DFT results

Q: What does our DFT code (LDA) give for the 1.9 nm HfO2 film on 0.7 nm SiO2 with a top electrode of TiC, 3 N in the oxygen atomic layer and 4 Al in the contact layer?
A: The threshold gate voltage is 0.0587 V, the common logarithm of the gate leakage current per unit area is -3.27 A/cm², the channel sheet carrier density is 9.91 10¹²/cm², the metal gate EWF is 4.26 eV and the work of separation per unit area is 6.40 J m-2.

Task: estimate the VASP (PBE) result for the ZrN-gated HfO2/SiO2 bilayer (2.3 nm/0.7 nm) containing 2 cap-plane Al and 1 second-plane O atoms plus 3 oxygen-plane and 4 contact-plane vacancies.
Answer: threshold gate voltage 0.385 V, channel sheet carrier density 4.21 10¹²/cm² and metal gate EWF 4.60 eV